DFT results

Compound & System & Theory & Remark & Result \\
\hline
CHOH* on Cl-precovered Mo(321), 7.2 Cl nm⁻² & 1.11 nm² cell & r2SCAN+rVV10//rev-vdW-DF2 & the same calculation in rev-vdW-DF2 missed its lab check on clean surfaces & ΔE_form with CH₄, H₂O and H₂ gases as the energy reference 1.31 eV; change in adsorption energy relative to the clean surface (positive = weaker binding) 0.28 eV \\
cyclo-C(CH₂O)CHCHCHCH_ads at the Rh(100) surface & - & RPBE//rev-vdW-DF2 & the same calculation in rev-vdW-DF2 missed its lab check & ΔE_form with H₂O, CH₄ and H₂ gases as the energy reference 7.09 eV \\
missing Si atom near the SiO₂/4H-SiC(1-100) interface & 5.5 Å into the 4H-SiC from interface 1, at a site bonded to 4 C, Fermi level at the VBM of 4H-SiC, against Si & r2SCAN meta-GGA & one site in one model; the defect moves or rebonds away from this site; not checked against measurements & defect formation energy in charge state +2 4.66 eV; defect formation energy in charge state +1 5.55 eV; defect formation energy in charge state 0 7.22 eV \\
atomic H on N-precovered Ir(111) (3.9 N/nm²) & 1.03 nm² cell & optB88-vdW//rev-vdW-DF2 & the same calculation in rev-vdW-DF2 missed its lab check on clean surfaces & E_f [reference species: H₂(g)] -0.41 eV; change in adsorption energy relative to the clean surface (positive = weaker binding) 0.07 eV \\
CH₂* on CH₂CHCHCH₂-precovered Ru(0001), 2.0 CH₂CHCHCH₂ nm⁻² & 1.02 nm² cell & r2SCAN+rVV10//rev-vdW-DF2 & the same calculation in rev-vdW-DF2 missed its lab check on clean surfaces & formation energy ΔEf with respect to gaseous CH₄ and H₂ 0.56 eV; change in adsorption energy relative to the clean surface (positive = weaker binding) 0.19 eV \\
H adatom on Al-terminated NiAl(100) & - & RPBE//rev-vdW-DF2 & the same calculation in rev-vdW-DF2 missed its lab check & E_f [reference species: H₂(g)] -0.42 eV \\